Computed values

| formula | space group | system | theory | remark | electron band mass [m_0] | observed |
|---|---|---|---|---|---|---|
| rock-salt PbSe | Fm3̄m | +3.6% uniaxial strain parallel to [001] | r2SCAN | - | 0.15 | unstrained PbSe (Fm-3m): electron mass = 0.07 m_e (300 K) |
| YLuP2O8 | I-4m2 | - | PBE | - | 0.49 | - |
| InAlN2 | R3m | +3% biaxial strain in the (0001) plane, other dimensions held | PBE | - | 0.11 | - |
| YGaN2 | I-42d | - | PBEsol | doubtful | 0.59 | - |
| hexagonal Na₃Sb | P6₃/mmc | -1% (0001) biaxial strain | PBE+D3(BJ) | - | 0.07 | - |
| trigonal MgZn₂S₃ | P3m1 | - | LDA | - | 0.19 | - |
| tetragonal GaAl₂N₃ | I4̄m2 | - | PBE | doubtful | 0.26 | - |
| YScIn2N4 | P4mm | - | PBE | - | 0.30 | - |
| trigonal CsAu₃Se₂ | P3̄m1 | - | r2SCAN | - | 0.36 | - |
| zinc-blende InP | F-43m | +1.5% biaxial strain in the (001) plane, other dimensions held | LDA | doubtful: the gap is so narrow that the bands may be inverted | 0.02 | unstrained InP (F-43m): electron mass = 0.08 m_e (300 K) |
| orthorhombic MgZnSSe | Pmm2 | - | GLLB-SC | - | 0.22 | - |
| β-cristobalite SiO₂ | I4̄2d | +2% equibiaxial strain in (001), other strain components zero | LDA | - | 0.56 | SiO2 (amorphous): electron mass = 0.5 m_e (film, tunnelling effective mass, thermally grown thin oxide, Fowler-Nordheim tunnelling) |